Computed values

With DFT-HSE06, we obtain for a random alloy of SnSe0.625Te0.375 [Pnma] a band gap from the valence band maximum to the conduction band edge near k = (0, 0.32, 0) of 1.00 eV, a band gap from the valence band maximum to the conduction band edge near k = (0, 0.3, 0.24) of 1.16 eV, a band gap from the valence band maximum to the conduction band edge near k = (0, 0.43, 0.1) of 1.29 eV, a band gap from the valence band maximum to the conduction band edge near k = (0, 0.22, 0) of 1.32 eV and a band gap from the valence band maximum to the conduction band edge near k = (0, 0, 0.37) of 1.33 eV.

Calculations on a chemically disordered alloy of As0.2Bi1.8Te3 [R-3m] with DFT-HSE06 yield a band gap from the valence band maximum to the conduction band edge near k = (0, 0.1, 1.18) of 1.01 eV.

With DFT-HSE06, we obtain for a chemically disordered alloy of SnTe0.25Se0.75 [Pnma] an energy gap to the conduction band edge at the Γ point of 1.07 eV and a band gap from the valence band maximum to the conduction band edge near k = (0, 0, 0.37) of 1.38 eV.

With DFT-HSE06, we obtain for a random alloy of SnS0.75Te0.25 [Pnma] an energy gap to the conduction band edge at the Γ point of 1.32 eV.